Calculated properties

At the HSE03 level, an aluminum dopant on a gallium site (AlGa) (11-fold site) in CaGa6Pd4 [P-6m2] (with 5.56% aluminum) shows a N(E) within ~0.4 eV of E_F of 0.311 states/eV per atom.

According to PET-OMat-S (machine-learned potential), the (100) surface of Zr4Zn2S [C2/m] (8.9 Å film) has a surface formation energy of 1.61 J m-2.

According to DFT-r2SCAN, the (10-10) facet of ReB2-type B2Ru (slab thickness = 5.0 Å) has a surface formation energy of 2.36 J m-2.

At the DFT-HSE06 level, a (010) film of Hf4O (about 14 Å thick, with Ti for the outermost Hf) (remark: doubtful) shows an E_vac − E_F of 2.99 eV.

At the DFT-HSE06 level, SrCa3Zr4O12 [Pm] shows a calculated band gap of 5.59 eV.

At the PET-OMat-S (machine-learned potential) level, an yttrium dopant on a lanthanum site (YLa) in orthorhombic perovskite GaLaO3 (1 out of 8) shows a substitution energy of 0.10 eV.

At the DFT-HSE06 level, the (10-11) facet of Co6Ge6Li [P6/mmm] (slab thickness = 7.5 Å) shows a calculated band gap of 0.00 eV.

According to N12, a neutral iridium vacancy (VIr) (4-fold site) in B2CoIr5Mg2 [P4/mbm] (40-atom simulation cell, with respect to the elemental phases) (remark: doubtful: it includes the strain energy of another functional's geometry) has an E_f of 2.51 eV.